Within r2SCAN meta-GGA, ordered In0.25Al0.75As0.25Sb0.75 (Cm) (+2% isotropic strain within the (001) plane) (remark: without LO-TO splitting) is found to have a highest phonon wavenumber at q = 0 (without LO–TO splitting) of 329 1/cm.
OsGa (Pm-3m) (in the unit cell of FeGa) was studied in WC (remark: without LO-TO splitting), where its highest phonon wavenumber at q = 0 (without LO–TO splitting) equals 293 1/cm.